Calculated properties

## trigonal LiSc2S3 (P-3m1)
DFT-r2SCAN results
net magnetic moment μ: 0.0 μB/atom

## orthorhombic ZrSnS3 (Pnma)
DFT-r2SCAN results
net magnetic moment μ: 0.0 μB/atom